DFT results

C₅H₈Cu₂N₄ (space group Pna2₁, orthorhombic) | r2SCAN+rVV10 | average Bader volume of Cu: 12.7 Å³ | average Bader volume of C: 10.9 Å³ | average Bader volume of N: 17.0 Å³ | average Bader volume of H: 5.6 Å³
Ni₂Cu₃Al₃ (space group P6̄2m, hexagonal) | r²SCAN | color coordinate L*: 81 | a* coordinate in CIELAB color space: 1 | yellowness (b*): 2 | CIELAB chroma C*: 3
HfI₄ (space group C2/c, monoclinic) | r2SCAN+rVV10 shifted to the HSE06 gap | zero-frequency electronic refractive index: 2.29 | clamped-ion dielectric permittivity ε(∞): 5.26 | refractive index n (λ = 589 nm): 2.48 | Δn (long-wavelength limit): 0.061 | Δn(589 nm): 0.084 | constringence: 8.0
TiTa₂Pd (space group P4mm, tetragonal) | r²SCAN | average Bader charge of Ti: 1.12 e | average Bader charge of Ta: 0.09 e | average Bader charge of Pd: -1.30 e
MgPd2As (space group Cmcm) | r²SCAN | ε2 at 0.5 eV excluding the intraband (Drude) term: 69 | ε2 at 0.75 eV excluding the intraband (Drude) term: 35 | ε2 at 1 eV excluding the intraband (Drude) term: 25 | ε2 at 1.25 eV excluding the intraband (Drude) term: 22 | ε2 at 1.5 eV excluding the intraband (Drude) term: 19 | ε2 at 2 eV excluding the intraband (Drude) term: 12
Ca2Pd2Sn (space group Fdd2) | r²SCAN | color coordinate L*: 80 | a* coordinate in CIELAB color space: 2 | yellowness (b*): 6 | CIELAB chroma C*: 6
Y3Mg2Zn (space group P4/mmm) | r²SCAN | hyperbolic bandwidth: 0.00 eV | interband ε2 averaged over 800–2500 nm: 29
ScTi₃ (space group P6₃/mmc, hexagonal) | r²SCAN | density of states at the Fermi energy: 0.86 per eV per atom
Ti₂Ta₃Mo₄ (space group P3̄m1, trigonal) | r²SCAN | average Bader charge of Ti: 1.20 e | average Bader charge of Ta: 0.19 e | average Bader charge of Mo: -0.75 e
Ti₂V₃Ru (space group R3̄m, rhombohedral) | r²SCAN | hyperbolic bandwidth: 0.00 eV | interband ε2 averaged over 800–2500 nm: 54
Zr₂TiPd₄Sb₄ (space group I4̄2m, tetragonal) | r²SCAN | ratio of bulk modulus to shear modulus: 2.53 | vl: 4.73 km s⁻¹ | speed of sound (transverse waves): 2.40 km s⁻¹ | Debye sound velocity vD: 2.69 km s⁻¹ | Debye temperature θD: 285 K | κL,min: 0.67 W/m-K
Ca2Cu4ZnGa3 (space group P-4m2) | r²SCAN | hyperbolic bandwidth: 0.00 eV | interband ε2 averaged over 800–2500 nm: 36